crystal & symmetry & case & theory & remark & surface energy per unit area [J/m²] \\
\hline
germanium dioxide (0 0 1) & I41/amd & 9.1 Å film & PBE+D3 & - & 2.0 \\
ordered Cd0.2Zn0.8Te (11-20) & R3m & 4.3 Å film & DFT (LDA) & doubtful: it includes the strain energy of another functional's geometry & 0.4 \\
Ti2CuAl3 (0 1 0) & Cm & 7.7 Å film & DFT (r2SCAN) & doubtful: it includes the strain energy of another functional's geometry & 1.9 \\
Ta2VN3 & P-62m & (10-11) surface, 7.2 Å film & DFT (PBEsol) & - & 2.7 \\